{"compound": "cyclo[CH(CH₃)CH₂CH₂CH₂CH₂]* + * → cyclo[C(CH₃)CH₂CH₂CH₂CH₂]* + H* over Rh(211)", "method": "harmonic transition-state theory on optB88-vdW//rev-vdW-DF2", "remark": "the same calculation in rev-vdW-DF2 missed its lab check on barriers", "log10 k_fwd (s⁻¹) at 200 °C": 8.2, "log10 k_fwd (s⁻¹) at 300 °C": 8.9, "log10 k_fwd (s⁻¹) at 400 °C": 9.4, "log10 of the reverse rate coefficient in s⁻¹ per surface site at 300 °C, for unit coverages of the reacting species": 6.7, "base-10 logarithm of the reactive sticking coefficient at 300 °C": -0.1}
{"compound": "loss of the cyclo-C(CHCH₃)CHCHCHCHCH ligand from Ru(cyclo-C(CHCH₃)CHCHCHCHCH)(CH₂CHCHCH₂)* to the Ru(0001) surface, leaving Ru(CH₂CHCHCH₂)*", "method": "harmonic transition-state theory on r2SCAN+rVV10//rev-vdW-DF2", "remark": "the same calculation in rev-vdW-DF2 missed its lab check on barriers; the saddle has no imaginary mode on a rigid slab; the barrier may be too low, as DFT didn't follow the whole path", "log10 k_fwd (s⁻¹) at 200 °C": 8.2, "log10 k_fwd (s⁻¹) at 300 °C": 9.0, "log10 k_fwd (s⁻¹) at 400 °C": 9.7, "log10 of the reverse rate coefficient in s⁻¹ per surface site at 300 °C, for unit coverages of the reacting species": 5.2}